Calculated properties

According to DFT-r2SCAN, an O atom (bonded to 1 In and 3 Zn; 2.60 Å from the defect) at interstitial H (charge -1; as H on metal; nearest metals Zn at 1.7 Å, Zn at 1.8 Å, In at 2.1 Å, Zn at 3.1 Å and Zn at 3.7 Å) in amorphous indium zinc oxide with an atomic In:Zn ratio of 1:2 (remark: not checked against measurements; a learned potential made the glass; usually not the lowest form at this charge; without the cell's charged background, about 0.2 eV higher per unit of positive charge; with the core hole its sign may differ) has an initial-state chemical shift of the O 1s binding energy from its mean in the defect-free film of -0.01 eV and an initial-state O 1s core-level binding energy shift relative to the same atom in the defect-free structure of -0.28 eV.
At the DFT-r2SCAN level, an O atom (bonded to 1 In, 1 Ga and 2 Zn; 3.91 Å from the defect) at an O vacancy holding one H (charge -1; as H on metal; the missing O was bonded to 2 In and 1 Ga; nearest metals In at 1.9 Å, Ga at 1.9 Å, In at 2.1 Å, Zn at 3.9 Å and Zn at 3.9 Å) in low-density a-InGaZnO4 (ρ = 5.53 g/cm³) (remark: not checked against measurements; a learned potential made the glass; metals trap two of the electrons, and in HSE06 such forms are almost never as stable as charge +1; without the cell's charged background, about 0.2 eV higher per unit of positive charge; with the core hole its sign may differ) shows an initial-state chemical shift of the O 1s binding energy from its mean in the defect-free film of 0.52 eV and an initial-state O 1s core-level binding energy shift relative to the same atom in the defect-free structure of 0.00 eV.
At the DFT-r2SCAN level, an O atom (bonded to 1 Ga and 2 Zn; 3.28 Å from the defect) at an O vacancy (charge +2; the missing O was bonded to 1 In and 2 Zn; nearest metals Zn at 2.2 Å, In at 2.6 Å, Zn at 2.9 Å, Zn at 3.2 Å and In at 3.2 Å) in amorphous In-Ga-Zn oxide (In:Ga:Zn = 3:1:2) (remark: not checked against measurements; a learned potential made the glass; without the cell's charged background, about 0.2 eV higher per unit of positive charge; with the core hole its sign may differ) shows an initial-state chemical shift of the O 1s binding energy from its mean in the defect-free film of 0.04 eV and an initial-state O 1s core-level binding energy shift relative to the same atom in the defect-free structure of 0.20 eV.
At the DFT-r2SCAN level, an O atom (bonded to 3 In and 1 Zn; 3.25 Å from the defect) at an O vacancy (charge +2; the missing O was bonded to 2 In and 2 Zn; nearest metals In at 2.4 Å, Zn at 2.7 Å, In at 2.8 Å, Zn at 3.2 Å and In at 3.6 Å) in a-In–Ga–Zn–O with cation ratio In:Ga:Zn = 2:1:2 (remark: not checked against measurements; a learned potential made the glass; includes a lasting rearrangement of the glass; without the cell's charged background, about 0.2 eV higher per unit of positive charge; with the core hole its sign may differ) shows an initial-state chemical shift of the O 1s binding energy from its mean in the defect-free film of -0.18 eV and an initial-state O 1s core-level binding energy shift relative to the same atom in the defect-free structure of 0.24 eV.
According to DFT-r2SCAN, an O atom (bonded to 2 Ga and 1 Zn; to 2 Ga and 2 Zn without the defect; 3.21 Å from the defect) at an O vacancy (charge +2; the missing O was bonded to 1 In, 2 Ga and 1 Zn; nearest metals Ga at 1.9 Å, Ga at 2.2 Å, Zn at 2.3 Å, In at 2.7 Å and Ga at 3.0 Å) in a-In–Ga–Zn–O with cation ratio In:Ga:Zn = 2:3:1 (remark: not checked against measurements; a learned potential made the glass; without the cell's charged background, about 0.2 eV higher per unit of positive charge; with the core hole its sign may differ) has an initial-state chemical shift of the O 1s binding energy from its mean in the defect-free film of 0.46 eV and an initial-state O 1s core-level binding energy shift relative to the same atom in the defect-free structure of -0.26 eV.
According to DFT-r2SCAN, an O atom (bonded to 3 In and 1 Ga; 3.86 Å from the defect) at interstitial H (charge -1; as H on metal; nearest metals In at 1.8 Å, In at 2.2 Å, Zn at 2.4 Å, In at 2.5 Å and In at 3.1 Å) in a-In–Ga–Zn–O with cation ratio In:Ga:Zn = 4:2:3 (remark: not checked against measurements; a learned potential made the glass; usually not the lowest form at this charge; without the cell's charged background, about 0.2 eV higher per unit of positive charge; with the core hole its sign may differ) has an initial-state chemical shift of the O 1s binding energy from its mean in the defect-free film of 0.36 eV and an initial-state O 1s core-level binding energy shift relative to the same atom in the defect-free structure of 0.17 eV.
According to DFT-r2SCAN, an O atom (bonded to 2 In and 1 Ga; 2.77 Å from the defect) at interstitial H (charge -1; as a hydroxyl; nearest metals Ga at 2.4 Å, Zn at 2.5 Å, In at 2.6 Å, Zn at 2.7 Å and Ga at 3.1 Å) in a-In–Ga–Zn–O with cation ratio In:Ga:Zn = 2:1:1 (remark: not checked against measurements; a learned potential made the glass; metals trap two of the electrons, and in HSE06 such forms are almost never as stable as charge +1; includes a lasting rearrangement of the glass; without the cell's charged background, about 0.2 eV higher per unit of positive charge; with the core hole its sign may differ) has an initial-state chemical shift of the O 1s binding energy from its mean in the defect-free film of 0.06 eV and an initial-state O 1s core-level binding energy shift relative to the same atom in the defect-free structure of 0.10 eV.
At the DFT-r2SCAN level, an O atom (bonded to 3 In and 1 Ga; 2.72 Å from the defect) at an O vacancy (charge 0; the missing O was bonded to 2 In, 1 Ga and 1 Zn; nearest metals Ga at 1.6 Å, In at 1.8 Å, Zn at 2.3 Å, In at 2.7 Å and In at 3.5 Å) in a-In–Ga–Zn–O with cation ratio In:Ga:Zn = 5:1:6 (remark: not checked against measurements; a learned potential made the glass; with the core hole its sign may differ) shows an initial-state chemical shift of the O 1s binding energy from its mean in the defect-free film of 0.27 eV and an initial-state O 1s core-level binding energy shift relative to the same atom in the defect-free structure of -0.03 eV.
According to DFT-r2SCAN, an O atom (bonded to 4 In; 3.39 Å from the defect) (the lower in shift of 2 such) at an O vacancy (charge 0; the missing O was bonded to 3 In; nearest metals In at 1.7 Å, In at 2.1 Å, In at 2.1 Å, In at 3.1 Å and In at 3.6 Å) in amorphous In-Ga-Zn oxide (In:Ga:Zn = 10:1:1) (remark: not checked against measurements; a learned potential made the glass; with the core hole its sign may differ) has an initial-state chemical shift of the O 1s binding energy from its mean in the defect-free film of -0.33 eV and an initial-state O 1s core-level binding energy shift relative to the same atom in the defect-free structure of 0.00 eV.
At the DFT-r2SCAN level, an O atom (bonded to 2 In and 2 Zn; 2.67 Å from the defect) at an O vacancy (charge 0; the missing O was bonded to 2 In and 1 Zn; nearest metals In at 1.7 Å, Zn at 1.8 Å, In at 1.9 Å, In at 3.3 Å and Zn at 3.3 Å) in a-In–Ga–Zn–O with cation ratio In:Ga:Zn = 3:1:1 (remark: not checked against measurements; a learned potential made the glass; it may ionize in a larger cell; includes a lasting rearrangement of the glass; with the core hole its sign may differ) shows an initial-state chemical shift of the O 1s binding energy from its mean in the defect-free film of 0.42 eV and an initial-state O 1s core-level binding energy shift relative to the same atom in the defect-free structure of -0.12 eV.
According to DFT-r2SCAN, an O atom (neighbours Ga at 1.83 Å (which has 4 O), Ga at 1.85 Å (4 O), Zn at 1.99 Å (4 O); 3.11 Å from the defect) at an O vacancy (charge +2; the missing O was bonded to 3 Ga; nearest metals Ga at 2.5 Å, Ga at 2.6 Å, Ga at 2.8 Å, Zn at 3.5 Å and Ga at 3.6 Å) in a-In–Ga–Zn–O with cation ratio In:Ga:Zn = 1:2:1 (remark: not checked against measurements; a learned potential made the glass; includes a lasting rearrangement of the glass; without the cell's charged background, about 0.2 eV higher per unit of positive charge; with the core hole its sign may differ) has an initial-state chemical shift of the O 1s binding energy from its mean in the defect-free film of 0.19 eV and an initial-state O 1s core-level binding energy shift relative to the same atom in the defect-free structure of 0.33 eV.
At the DFT-r2SCAN level, an O atom (bonded to 3 In and 1 Zn; 2.91 Å from the defect) at interstitial H (charge -1; as H on metal; nearest metals In at 1.8 Å, In at 2.1 Å, Zn at 2.3 Å, In at 3.2 Å and In at 3.3 Å) in amorphous In-Ga-Zn oxide (In:Ga:Zn = 5:1:3) (remark: not checked against measurements; a learned potential made the glass; usually not the lowest form at this charge; includes a lasting rearrangement of the glass; without the cell's charged background, about 0.2 eV higher per unit of positive charge; with the core hole its sign may differ) shows an initial-state chemical shift of the O 1s binding energy from its mean in the defect-free film of 0.17 eV and an initial-state O 1s core-level binding energy shift relative to the same atom in the defect-free structure of 0.06 eV.
At the DFT-r2SCAN level, an O atom (bonded to 2 In and 1 Ga; 2.89 Å from the defect) at interstitial H (charge +1; as a hydroxyl; nearest metals In at 2.7 Å, In at 2.8 Å, In at 2.8 Å, Ga at 3.0 Å and In at 3.2 Å) in amorphous indium gallium oxide with an atomic In:Ga ratio of 3:1 (remark: not checked against measurements; a learned potential made the glass; includes a lasting rearrangement of the glass; without the cell's charged background, about 0.2 eV higher per unit of positive charge; with the core hole its sign may differ) shows an initial-state chemical shift of the O 1s binding energy from its mean in the defect-free film of -0.09 eV and an initial-state O 1s core-level binding energy shift relative to the same atom in the defect-free structure of 0.08 eV.
According to DFT-r2SCAN, an O atom (bonded to 2 Ga and 1 Zn; 3.20 Å from the defect) at interstitial H (charge -1; as H on metal; nearest metals Zn at 1.6 Å, Ga at 1.8 Å, Zn at 2.8 Å, Zn at 2.9 Å and Ga at 2.9 Å) in a-In–Ga–Zn–O with cation ratio In:Ga:Zn = 1:3:2 (remark: not checked against measurements; a learned potential made the glass; usually not the lowest form at this charge; without the cell's charged background, about 0.2 eV higher per unit of positive charge; with the core hole its sign may differ) has an initial-state chemical shift of the O 1s binding energy from its mean in the defect-free film of 0.12 eV and an initial-state O 1s core-level binding energy shift relative to the same atom in the defect-free structure of 0.16 eV.